Simulation summary

[r2SCAN with semicore states] amorphous InGaZnO4 of low density (4.75 g/cm³), O atom (bonded to 1 In, 1 Ga and 2 Zn at 1.86 to 2.19 Å), defect-free, quenched sample 3 (remark: such values missed their lab check; a learned potential made the glass; the sign means little, as η is near 1): ¹⁷O NMR quadrupolar coupling parameter C_Q = 1.73 MHz
[DD-r2SCAN] α-quartz silica (P3_221), complex of arsenic replacing silicon and hydrogen in an interstitial position (As_{Si}–H_{i}), net spin 1 μB at charge +1 and 0 μB at charge 0, in a metastable form at charge +1 (remark: it has rearranged away from the named sites; one charge is never the lowest (negative U); such values missed their lab check): classical (Franck-Condon) emission energy for radiative electron capture at charge +1 = 5.56 eV, E_abs for electron photoemission to the conduction band from q = 0 (vertical) = 8.96 eV, vertical transition energy for radiative hole capture, initial charge state 0 = 1.62 eV, E_opt (vertical), hole photoionization to the valence band from charge +1 = 5.02 eV
[r2SCAN+rVV10] unsupported 8-cation-layer (110) slab cleaved from ferroelectric o-HfO2 (Pca21), polar axis c, with 5 H2O taken up on each face per 36 Å² cell (remark: not checked against measurements; some molecules are loosely bound and turn easily; sensitive to the arrangement of H): interlayer spacing between cation layers 1 and 2 (numbered from the surface with the higher vacuum level) = 1.583 Å, interlayer spacing between cation layers 2 and 3 (numbered from the surface with the higher vacuum level) = 2.029 Å, interlayer spacing between cation layers 3 and 4 (numbered from the surface with the higher vacuum level) = 1.590 Å, interlayer spacing between cation layers 4 and 5 (numbered from the surface with the higher vacuum level) = 2.034 Å, interlayer spacing between cation layers 5 and 6 (numbered from the surface with the higher vacuum level) = 1.591 Å, interlayer spacing between cation layers 6 and 7 (numbered from the surface with the higher vacuum level) = 2.026 Å
[rev-vdW-DF2] CHC adsorbed on Ru(10-15): d(C_ads–Ru_surf), shortest = 2.02 Å, length of the C–C bond in the adsorbed state = 1.42 Å, length of the C–H bond in the adsorbed state = 1.10 Å
[ωB97M-V//r2SCAN+rVV10] HI adsorbed on bare Si(100), with buckled dimers (p(2×2)), coverage 0.85 per nm², reacted: split into I (on Si) and H (on Si), 1 I-H bond opened (remark: the same calculation in r2SCAN+rVV10 missed its lab check; other products may be lower): adsorption energy with surface reaction, referenced to the gas-phase molecule (exothermic negative) = -3.14 eV
[r2SCAN on HSE06 geometries] 4H-silicon carbide, carbon divacancy (Va_{C}–Va_{C}), 4H polytype, charge +1, spin 1/2, on the hexagonal site of C and the quasi-cubic site of C, about Cs symmetry, nucleus: Si with 4 C at 1.88 to 1.90 Å, 3.05 Å from the atom with the most spin, mean of 2 alike (remark: the isotropic part lacks core polarization): Fermi-contact hyperfine coupling a for silicon-29 = -21.3 MHz, ²⁹Si dipolar hyperfine coupling T (A∥ = a_iso + 2T) = -2.53 MHz